Computed values

With r2SCAN, we obtain for the Ag<sub>2</sub>GaBO<sub>4</sub>(100) surface (space group No. 82) (t<sub>film</sub> = 7.3 Å) an E<sub>surf</sub> of 1.31 J m-2. With PBEsol, we obtain for the Sr<sub>2</sub>Cu<sub>6</sub>As<sub>5</sub>(101) surface (space group No. 139) (t<sub>film</sub> = 8.2 Å) (remark: doubtful: the cells may differ in a second way, such as a distortion that only some of them made, so their differences needn't come from the stated change) an E<sub>surf</sub> of 0.73 J m-2. With PBEsol, we obtain for the Ba<sub>3</sub>Ga<sub>4</sub>Si<sub>2</sub>(110) surface (space group No. 12) (t<sub>film</sub> = 4.0 Å) an E<sub>surf</sub> of 0.82 J m-2. With MS-B86bl, we obtain for the Pd<sub>5</sub>Zn(10-10) surface (space group No. 189) (t<sub>film</sub> = 4.1 Å) (remark: doubtful: it includes the strain energy of another functional's geometry) an E<sub>surf</sub> of 1.70 J m-2. With PBEsol, we obtain for the CaZnSn(110) surface (space group No. 216) (t<sub>film</sub> = 7.0 Å) an E<sub>surf</sub> of 0.91 J m-2. Calculations on the (110) surface of ThSb (space group Pm-3m) (13.5 Å film) with r2SCAN+SOC (remark: doubtful: it includes the strain energy of another functional's geometry) yield an E<sub>surf</sub> of 0.77 J m-2. Calculations on the (010) surface of Pd3Sb2 (space group Ibam) (21.7 Å film) with r2SCAN yield an E<sub>surf</sub> of 0.58 J m-2. Calculations on the LiScIrSb(110) surface (space group No. 216) (t<sub>film</sub> = 11.3 Å) with vdW-DF-C09 (remark: doubtful: it includes the strain energy of another functional's geometry) yield an E<sub>surf</sub> of 1.53 J m-2. With r2SCAN, we obtain for the BaSn<sub>5</sub>Te<sub>6</sub>(010) surface (space group No. 12) (t<sub>film</sub> = 13.6 Å) an E<sub>surf</sub> of 0.26 J m-2. With LDA, we obtain for the TiAgAl<sub>2</sub>(110) surface (space group No. 99) (t<sub>film</sub> = 8.4 Å) (remark: doubtful: it includes the strain energy of another functional's geometry) an E<sub>surf</sub> of 1.48 J m-2. Calculations on the Ti<sub>5</sub>MnPt<sub>6</sub>(001) surface (space group No. 71) (t<sub>film</sub> = 17.6 Å) with BEEF-vdW (remark: doubtful: it includes the strain energy of another functional's geometry) yield an E<sub>surf</sub> of 2.08 J m-2. Calculations on the Cu<sub>2</sub>HgGeSSe<sub>3</sub>(010) surface (space group No. 8) (t<sub>film</sub> = 12.1 Å) with PET-MAD-S 1.6 (machine-learned potential) yield an E<sub>surf</sub> of 0.47 J m-2. With SCAN+rVV10, we obtain for the Sc<sub>2</sub>RuSn(110) surface (space group No. 123) (t<sub>film</sub> = 6.8 Å) (remark: doubtful: it includes the strain energy of another functional's geometry) an E<sub>surf</sub> of 1.66 J m-2. Experiment gives Ag (Fm-3m) a mean surface energy of 1.14 J/m² (crystal-vapor). With PBEsol, we obtain for the (10-11) surface of hcp Ag (space group P63/mmc) (8.8 Å film) an E<sub>surf</sub> of 1.07 J m-2. Calculations on the (11-20) surface of NiAs-type CoSb (space group P63/mmc) (9.6 Å film) with SevenNet-0 (machine-learned potential) yield an E<sub>surf</sub> of 1.19 J m-2. With HISS, we obtain for the (11-20) surface of MgSc2Pd4Sn (space group R-3m) (6.8 Å film) (remark: doubtful: it includes the strain energy of another functional's geometry) an E<sub>surf</sub> of 1.27 J m-2.